compound; system; theory; remark; formation energy of substitutional Cl on the Si site relative to HCl(g) − 1/2 H2(g) and Si(s) [eV]
Cl_Si in ZrSi2(021) (Si termination, depth 5.3 Å); axes c < a < b; r2SCAN+rVV10 on rescaled rev-vdW-DF2 geometries; the same calculation in rev-vdW-DF2 missed its lab check on pure metals; 1.76